First-principles data

- ZB InP, pair made of P on the In site and an In vacancy, charge -1, Cs symmetry, local vibrational mode: the 2nd highest of 10 found about its light atoms: PBEsol at r2SCAN's lattice (remark: further local modes may be missing) harmonic wavenumber for a supercell of 64 lattice sites with single-k-point sampling 361 cm-1
- clean (110) surface of molybdenum, band of the C-H stretch of CH3 bonded to three Mo (the highest in wavenumber of 3 such; one mode per cell) at the reacting site after the step InMe3 → InMe2* + Me*, lateral cell size 1.1 nm²: GGA-PBEsol (remark: such values missed their lab check in r2SCAN+rVV10; the product may have lower forms) ω_harm 2770 cm-1
- hydroxylated α-cristobalite SiO2(101) (single silanols, 4.9 OH/nm²), band of the bend of OH bonded to Si (mixed with the Si-O stretch of OH bonded to Si; motion of the slab's own bonds; the higher in wavenumber of 2 such; one mode per cell) at the reacting site before the step O-SiMe3* + AlMe2(OiPr) → O-AlMe(OiPr)* + SiMe4 (earlier: SiMe3(NMe2) binds at O-H and loses NMe2 as HNMe2), lateral cell size 1.6 nm²: r2SCAN+rVV10 (remark: such values missed their lab check in r2SCAN+rVV10) ω_harm 981 cm-1
- cubic GaAs, pair made of Ga on the As site and a N atom occupying an As lattice site, charge 0, Cs symmetry, local vibrational mode: the highest of 3: HSE06 at r2SCAN's lattice (remark: the ground state's spin is unsure; another spin is lower in r2SCAN) harmonic wavenumber for a supercell of 64 lattice sites with single-k-point sampling 463 cm-1
- (001) face of silicon (2×1 structure, rest of the surface covered with H), band of the Si-Cl stretch of Cl bonded to Si (mixed with the motion of the slab's own bonds; rock of SiH3 bonded to Si; one mode per cell) at the reacting site after the step SiH3Cl(g) → SiH3* + Cl* (at the two atoms of one dimer (bare Si and bare Si)), lateral cell size 2.4 nm²: r2SCAN+rVV10 (remark: the product may have lower forms) ω_harm 502 cm-1
- fluorinated monoclinic HfO2(-111), with 18.3 F per nm², band of the Hf-F stretch of F bonded to three Hf (mixed with the skeletal bend at Hf bonded to four F and three O; skeletal bend at Hf bonded to five F and three O; 3 modes per cell), 1.3 nm² cell: r2SCAN+rVV10 (remark: such values missed their lab check in r2SCAN+rVV10; less sure, as it couples to atoms that were held) intensity-weighted centroid of the harmonic frequencies 357 cm-1
- quartz-type GeO2, pair made of a N atom occupying an O lattice site and interstitial H, charge 0, C1 symmetry, local vibrational mode: the highest of 3, mainly a stretch of N-H: RPBE at r2SCAN's lattice harmonic vibrational wavenumber 3353 cm-1
- β-Si3N4(0001) with surface densities of 6.0 nm⁻² for NH2 and 6.0 nm⁻² for NH, band of the antisymmetric C-H stretch of CH3 bonded to C (2 modes per cell) at the reacting site after the step N-H* + Ru(EtCp)(dmpd) → N-Ru(EtCp)* + Hdmpd (dmpd = 2,4-dimethylpentadienyl), lateral cell size 1.5 nm²: r2SCAN+rVV10 (remark: such values missed their lab check in r2SCAN+rVV10; the product may have lower forms) intensity-weighted centroid of the harmonic frequencies 3086 cm-1, Morse-corrected vibrational frequency 2958 cm-1, ν̃_harm with H replaced by ²H 2285 cm-1
- AlN(10-10), with one OH on each top Al and one H on each top N, band of the Al-O stretch of OH bonded to Al (mixed with the bend of OH bonded to Al; motion of the slab's own bonds; 4 modes per cell) at the reacting site before the step O-H* + HfCl4 → O-HfCl3* + HCl, 0.9 nm² cell: rev-vdW-DF2 intensity-weighted centroid of the harmonic frequencies 763 cm-1
- hydroxylated h-La2O3(0001) (10.0 OH nm⁻²), band of the bend of OH bonded to three La (mixed with the bend of OH bonded to Hf and two La; the 2nd highest in wavenumber of 3 such; 2 modes per cell) at the reacting site after the step O-H* + HfCl4 → O-HfCl3* + HCl, lateral cell size 1.2 nm²: rev-vdW-DF2 (remark: such values missed their lab check in r2SCAN+rVV10; one of several forms of this termination; the product may have lower forms) intensity-weighted centroid of the harmonic frequencies 625 cm-1
- GaN(10-10) fully covered with Ga–NH2 and N–H groups (one adsorbate per top-layer Ga or N), loss peak (mostly the scissor of NH2 bonded to Ga) in the infrared difference spectrum (after less before, reacting groups only, field normal to the surface, 20 cm-1 line width) of the step N-H* + HfCl4 → N-HfCl3* + HCl, lateral cell size 1.0 nm²: r2SCAN+rVV10 (remark: the product may have lower forms) ω_harm 1557 cm-1
- bare Ru(0001), band of the umbrella of CH3 bonded to three Ru (one mode per cell) at the reacting site after the step NMe2* → NMe* + CH3* (earlier: NMe2 is adsorbed alone), 1.0 nm² cell: rev-vdW-DF2 (remark: such values missed their lab check in r2SCAN+rVV10; the product may have lower forms) ω_harm 1158 cm-1
- ordered Hf0.5Zr0.5O2 (Pc), pair made of a Ta atom occupying a Hf lattice site and interstitial H, polar orthorhombic phase, Hf and Zr in alternate (001) planes, charge -1, C1 symmetry, local vibrational mode: the 3rd highest of 3: r²SCAN harmonic vibrational wavenumber 1005 cm-1
- clean (100) surface of copper, band of the rock of CH3 bonded to N (mixed with the antisymmetric N-C stretch of CH3 bonded to N; the 4th highest in wavenumber of 4 such; one mode per cell) at the reacting site after the step SiMe3(NMe2) → SiMe3* + NMe2*, lateral cell size 1.0 nm²: GGA-PBEsol (remark: such values missed their lab check in r2SCAN+rVV10; the product may have lower forms) ω_harm 999 cm-1
- hydroxylated alpha-Al2O3 (0001) carrying 15.3 × 10¹⁴ bridging OH/cm², band of the O-H stretch of hydrogen-bonded OH bonded to two Al and Ru (one mode per cell) at the reacting site after the step Ru(chd)(CO)3 → Ru(chd)(CO)2* + CO (chd = 1,3-cyclohexadiene), lateral cell size 1.4 nm²: rev-vdW-DF2 (remark: such values missed their lab check in r2SCAN+rVV10; the product may have lower forms) ω_harm 3303 cm-1
- cubic BAs, pair made of a Be atom occupying a B lattice site and interstitial H, charge 0, Cs symmetry, local vibrational mode: the highest of 5, mainly a stretch of Be-H: RPBE at r2SCAN's lattice harmonic wavenumber for a supercell of 64 lattice sites with single-k-point sampling 1866 cm-1
- bare Al(111), band of the antisymmetric deformation of CH3 bonded to Si (mixed with the antisymmetric deformation of CH3 bonded to Al; 4 modes per cell) at the reacting site after the step SiMe3* → SiMe2* + Me* (earlier: SiMe3(NMe2) dissociates at its bond to NMe2), 1.1 nm² cell: rev-vdW-DF2 (remark: such values missed their lab check in r2SCAN+rVV10; the product may have lower forms) intensity-weighted centroid of the harmonic frequencies 1396 cm-1
- bare (100) facet of MgO, band of the O-Si stretch of Si bonded to three C and O (one mode per cell) at the reacting site after the step SiMe3(NMe2) → SiMe3* + NMe2*, lateral cell size 1.4 nm²: r2SCAN+rVV10 (remark: such values missed their lab check in r2SCAN+rVV10; the product may have lower forms) ω_harm 741 cm-1, ν̃_harm with H replaced by ²H 655 cm-1
- clean (111) surface of iridium, band of the antisymmetric N-C stretch of CH3 bonded to N (mixed with the rock of CH3 bonded to N; the 3rd highest in wavenumber of 3 such; 3 modes per cell) at the reacting site after the step Ti(NMe2)4 → Ti(NMe2)3* + NMe2*, lateral cell size 1.0 nm²: GGA-PBEsol (remark: such values missed their lab check in r2SCAN+rVV10; the product may have lower forms) intensity-weighted centroid of the harmonic frequencies 999 cm-1
- a-InGaZnO4 terminated by OH at an areal density of 6.9 nm⁻², band of the O-H stretch of hydrogen-bonded OH bonded to Ga and In (the lower in wavenumber of 2 such; one mode per cell) at the reacting site after the step O-H* + WF6 → O-WF5* + HF, lateral cell size 1.2 nm²: r2SCAN+rVV10 (remark: such values missed their lab check in r2SCAN+rVV10; one small patch, and a learned potential made the glass; the product may have lower forms) ω_harm 3261 cm-1, ν̃_harm with H replaced by ²H 2380 cm-1
- h-BN, pair made of B on the N site and interstitial H, at the measured lattice, charge 0, Cs symmetry, local vibrational mode: the only one, mainly a stretch of B-H: HSE harmonic vibrational wavenumber 2348 cm-1